{"formula": "HfVTe4", "case": "atomically thin sheet", "xc": "DFT (LDA)", "net magnetic moment [μB per atom]": 0.2}
{"formula": "YCo4Ni2Ga6", "sg": "Immm", "xc": "DFT-PBE", "net magnetic moment [μB per atom]": 0.0}
{"formula": "Ru3Cu2", "sg": "P-3m1", "xc": "LDA (VWN)", "net magnetic moment [μB per atom]": 0.0}
{"formula": "CaNiCl5", "sg": "C2/c", "xc": "DFT-PBE", "net magnetic moment [μB per atom]": 0.0}
{"formula": "PtNi3", "sg": "Pmmm", "observed": "Ni0.75Pt0.25 (alloy): saturation moment per atom 0.44 μB", "xc": "DFT-PBEsol", "net magnetic moment [μB per atom]": 0.6}
{"formula": "HfVSe4", "sg": "P2/m", "xc": "DFT (r2SCAN)", "net magnetic moment [μB per atom]": 0.2}
{"formula": "BaSrRu2O6", "sg": "Amm2", "case": "+3% strain along [100], no Poisson relaxation", "xc": "DFT-PBE", "net magnetic moment [μB per atom]": 0.0}
{"formula": "NaMnO2", "sg": "P-1", "case": "at 4.5 GPa", "xc": "DFT-PBE", "net magnetic moment [μB per atom]": 0.0}
{"formula": "NiSnO2Cl2", "case": "atomically thin sheet", "xc": "DFT (LDA)", "net magnetic moment [μB per atom]": 0.3}
{"formula": "Mo3ReS4Se4", "sg": "P3m1", "xc": "vdW-DF2", "net magnetic moment [μB per atom]": 0.0}
{"formula": "Fe8Co5Ni3", "sg": "P2/m", "case": "+0.8% biaxial strain in the (001) plane", "xc": "DFT-PBEsol", "net magnetic moment [μB per atom]": 2.1}
{"formula": "Pb4FeRuTa2O12", "sg": "I4/mmm", "xc": "PBE+U", "net magnetic moment [μB per atom]": 0.3}